{"compound": "TmPtSb", "space_group": "F-43m", "method": "optB86b-vdW", "ρ [g/cc]": 11.66, "energy above the convex hull of competing phases [meV/atom]": -158, "D(E_F) [per eV per atom]": 0.00}
{"compound": "Sr2RaO3", "space_group": "#164", "method": "r2SCAN meta-GGA", "κ_L along a at 300 K (BTE, r2SCAN) [W/(m·K)]": 2.93, "b-axis lattice thermal conductivity at 300 K from the Boltzmann transport equation with r2SCAN [W/(m·K)]": 2.93, "lattice thermal conductivity along [001] at 300 K obtained by solving the BTE with r2SCAN force constants [W/(m·K)]": 2.40, "phonon MFP at 50% of cumulative κ_L at 300 K from the Boltzmann transport equation with r2SCAN [nm]": 11.1, "directionally averaged lattice thermal conductivity κ_l at 300 K for a monoisotopic composition (Peierls–Boltzmann equation, r2SCAN) [W/(m·K)]": 2.76, "Γ_4ph/Γ_total of heat-carrying phonons at 300 K (r2SCAN, BTE) [%]": 10.7}
{"compound": "NiCuSbS3", "space_group": "#19", "method": "AMSET without the carriers' screening of phonons (r²SCAN's bands fitted to HSE06's, with spin-orbit coupling)", "AMSET-calculated electron mobility μ_e at 600 K [cm² V⁻¹ s⁻¹]": 7, "maximum n-type power factor at 600 K (AMSET) [μW/(cm K²)]": 25.9, "Seebeck coefficient calculated with AMSET at 600 K and an electron concentration of 10¹⁹ cm⁻³ [μV K⁻¹]": -566, "zT_max (n-type, 600 K, assumed κ_lat)": 1.06, "second-best-axis μ_n at 600 K computed with AMSET [cm² V⁻¹ s⁻¹]": 6, "electron POP scattering rate at 600 K (undoped crystal) [per ps]": 124.4}
{"compound": "beta1-Ni3Si", "method": "r²SCAN, for the best-conducting or the mean polarisation", "remark": "above a zero of ε1 at 0.23 eV that is too damped to count", "lowest plasmon resonance energy (max-conductivity or avg. polarization) [eV]": 20.18}